{"formula": "reaction cyclo[C(C(C)(CH))CHCHCCHCH]* → CHCHC(C(C)(CH))CHCHC* on Ru(10-11)", "xc": "rev-vdW-DF2", "C···C distance in the TS, breaking bond [angstrom]": 1.85, "TS imaginary mode frequency with a frozen slab (absolute value) [1/cm]": 431, "net QTAIM charge on the adsorbate in the transition state [e]": -1.65, "ZPE difference between transition state and initial state [eV]": -0.10}
{"formula": "cyclo[C(CH3)(O)CHCHCHCH]* → CH3C(O)CHCHCHCH* on Ir(211)", "xc": "rev-vdW-DF2", "C···C distance in the TS, breaking bond [angstrom]": 2.08, "TS imaginary mode frequency with a frozen slab (absolute value) [1/cm]": 426, "net QTAIM charge on the adsorbate in the transition state [e]": -0.49, "ZPE difference between transition state and initial state [eV]": -0.09}